Simulation summary

[GGA-PBEsol] Σ5 (210)[001] symmetrical tilt grain boundary of CsCl-type RuAl with interstitial carbon, segregant areal density 0.84 nm^-2 (remark: not checked against measurements): segregation energy from the same sort of site in bulk RuAl (negative if bound) (most stable site) = -0.67 eV
[transition-state theory on ωB97M-V//r2SCAN+rVV10] amorphous HfO2 with 6.7×10¹⁴ OH/cm², H2 adsorbed on a full inhibitor layer of aniline (bound by aniline + OH* → C6H6N* + H2O; 4.2 per nm²), A = 1.19 nm², P = 10 Pa (remark: r2SCAN+rVV10 missed its lab check on layers' densities and losses; one patch of a glass that a learned potential made): log10 of the equilibrium fractional coverage by the intact molecule, ignoring reactions (250 °C) = -9.0
[LDA] an NbOI2-type monolayer of NbOBr2, at -2% strain along the halogen-bridged axis with the other axis held, relaxed from a polar start (remark: the same calculation in r2SCAN+rVV10 missed its lab check; it has no polar well): polar displacement of the metals along the metal-oxygen chain axis = 0.015 Å
[RPBE//rev-vdW-DF2] AlCl3 adsorbed on Al/Ni-terminated NiAl(110) (remark: the same calculation in rev-vdW-DF2 missed its lab check on binding energies): harmonic free energy of adsorption at 10 Pa (200 °C) = 0.46 eV, harmonic free energy of adsorption at 10 Pa (300 °C) = 0.70 eV, harmonic free energy of adsorption at 10 Pa (400 °C) = 0.95 eV